DFT results

the reaction CH3N* → CH3* + N* on Mo(321)
functional: harmonic transition-state theory on rev-vdW-DF2
remark: this method missed its lab check on barriers
log10 of the rate constant of the forward reaction in s⁻¹ at 200 °C: -2.1
log10 of the rate constant of the forward reaction in s⁻¹ at 300 °C: 0.5
log10 of the rate constant of the forward reaction in s⁻¹ at 400 °C: 2.3
log10(k_rev/s⁻¹) at 300 °C, per site at unit coverages: -6.2

Ru(acac)2* + O* → Ru(CH₃C(O)CHC(CH₂)O)(acac)* + OH* on Ru(101̄5), acac: acetylacetonate
functional: harmonic transition-state theory on rev-vdW-DF2
remark: this method missed its lab check on barriers; the barrier may be too low, as DFT didn't follow the whole path
log10 of the forward rate constant in s⁻¹ at 200 °C, per site at unit coverages: -2.7
log10 of the forward rate constant in s⁻¹ at 300 °C, per site at unit coverages: -0.1
log10 of the forward rate constant in s⁻¹ at 400 °C, per site at unit coverages: 1.8
log10(k_rev/s⁻¹) at 300 °C, per site at unit coverages: -2.6